Within HSE, a tin–nitrogen defect pair (Sn_{C}–N_{C}) in diamond (carbon) (minimum-energy configuration at every charge state) is found to have a relaxation volume at charge -1, Fermi level at the top of the valence band of 18.2 Å³, a relaxation volume (charge state -1, electron reservoir at the CBM) of 17.4 Å³, a lowest (most negative or least positive) strain derivative of the formation energy among defect orientations, (001) biaxial tension, charge state -1, Fermi level at the valence band maximum of -1093 meV/%, a maximum dE_f/dε over defect orientations for biaxial tensile strain in the (001) plane, q = -1, EF at the VBM of -635 meV/%, a rate of change of the formation energy with uniaxial-stress tensile strain along [110], q = -1, Fermi energy at the valence band edge, lowest value over orientations of -646 meV/% and a maximum strain derivative of the defect formation energy over orientations, uniaxial tension along [110], charge state -1, Fermi level at the VBM of -233 meV/%.

Within r²SCAN+rVV10, one F atom on free-standing monolayer 1H-WS2 with one S vacancy in the upper face (where it lands from above) is found to have a harmonic frequency of the adsorbate's highest mode (frozen substrate) of 392 cm⁻¹, a 2nd highest guest harmonic frequency in the rigid-sheet approximation of 325 cm⁻¹ and a 3rd highest guest harmonic frequency in the rigid-membrane approximation of 247 cm⁻¹.

Within PBEsol at r²SCAN's lattice, an oxygen–oxygen defect pair (O_{i}–O_{i}) in α-aluminum(III) oxide (defect charge +2, C1 point symmetry) is found to have a length of the defect's shortest O-O bond of 1.359 Å and an O–O distance, 2nd shortest at the defect of 1.356 Å.

Within binary-encounter-Bethe (BEB) theory on G0W0 levels//ωB97X-D3(BJ), gaseous MoCpMe (name: (cyclopentadienyl)(methyl)molybdenum) (remark: not checked against measurements) is found to have a Maxwellian electron-impact ionization rate coefficient at Te = 2 eV of 2.3e-15 m³/s, a Maxwellian electron-impact ionization rate coefficient at Te = 3 eV of 1.1e-14 m³/s, a Maxwellian electron-impact ionization rate coefficient at Te = 5 eV of 5e-14 m³/s and a Maxwellian electron-impact ionization rate coefficient at Te = 10 eV of 2e-13 m³/s.